Calculated properties

tetragonal Ta3Mn2Ru (P4/mmm); r²SCAN; ΔHf: -0.23 eV atom⁻¹
monoclinic Ba2Mn5Ge4 (C2/m); r²SCAN; ΔHf: -0.41 eV atom⁻¹
tetragonal Mg4Ag3 (I4/mmm); r²SCAN; ΔHf: -0.19 eV atom⁻¹
monoclinic Ba6RhTe2I3 (C2/m); r2SCAN+rVV10; ΔHf: -1.57 eV atom⁻¹
orthorhombic Pd5Zn2Al (Pbam); r²SCAN; ΔHf: -0.65 eV atom⁻¹
triclinic Fe2Cr3O12 (P-1); r2SCAN+U; ΔHf: -1.61 eV atom⁻¹
Rb2MnHCl6 (I4/mmm); r2SCAN+U+rVV10; ΔHf: -1.56 eV atom⁻¹
trigonal KCrMo2O8 (P-3m1); r2SCAN+U; ΔHf: -2.13 eV atom⁻¹
tetragonal Ir5In7 (I4mm); r²SCAN; ΔHf: -0.20 eV atom⁻¹
triclinic Sc3MgZr4 (P-1); r²SCAN; ΔHf: 0.05 eV atom⁻¹
Cs3Sc2USe6 (C2/m); r2SCAN+rVV10; ΔHf: -1.77 eV atom⁻¹
orthorhombic Sr3Ni2Zn9 (Immm); r²SCAN; ΔHf: -0.19 eV atom⁻¹